First-principles data

PBEsol ΔSCF on r²SCAN+rVV10 geometries run on a-InGaZnO4 with OH coverage of 6.9 nm⁻², surface Ga atom (bonded to 4 O, and to N of the adsorbate; 0.9 Å below the adsorbate-free surface's top heavy atom) beside the adsorbed product of the step O-W(NtBu)2(NMe2)* + H2O → O-W(NtBu)2(OH)* + HNMe2 (earlier: W(NtBu)2(NMe2)2 binds at O-H and loses NMe2 as HNMe2), at a coverage of 0.86/nm² (remark: its lab check passed, but had no case like this; one small patch, and a learned potential made the glass; the surface is metastable, as it has a lower form; the product may have lower forms) finished: Ga 2p3/2 chemical shift referenced to the substrate's own Ga 2p3/2 line = 0.08 eV
r²SCAN ΔSCF on r²SCAN+rVV10 geometries run on clean m-HfO2(001), Ga atom (bonded to 3 C, and to O of the surface) of intact adsorbed GaEt3, at a coverage of 0.95/nm² (remark: not checked against measurements; the surface is metastable, as it has a lower form) finished: Ga 2p3/2 core-level binding-energy shift relative to Ga bonded to 3 C in gaseous GaEt3 = -0.88 eV, initial-state part of the Ga 2p3/2 shift (relative to Ga bonded to 3 C in gaseous GaEt3) = 0.29 eV, final-state (screening) part of the Ga 2p3/2 shift (relative to Ga bonded to 3 C in gaseous GaEt3) = -1.17 eV
HSE06 ΔSCF on r²SCAN+rVV10 geometries run on bare GaAs(110) surface, surface Ga atom (bonded to 3 As, and to S of the adsorbate; 0.4 Å below the adsorbate-free surface's top heavy atom) beside intact adsorbed H2S, at a coverage of 0.74/nm² (remark: its lab check passed, but had no case like this) finished: Ga 2p3/2 chemical shift referenced to the substrate's own Ga 2p3/2 line = 0.13 eV